First-principles data

PET-MAD-S 1.6+D3(BJ) (machine-learned potential) gives C₄Br₄S₃ (P1̄, No. 2) a formation energy from the elements of 0.06 eV/atom.
PET-OMAD-S (machine-learned potential) gives Au₂InSb₂ (P6₃/mmc, No. 194) a formation energy from the elements of -0.06 eV/atom.
SCAN predicts that HgGa4As4Se (R3m) (remark: doubtful: it includes the strain energy of another functional's geometry) has a formation energy from the elements of -0.34 eV/atom.
DFT-PBEsol gives Cu₂TeSe₆ (P3̄1m, No. 162) a formation energy from the elements of -0.01 eV/atom.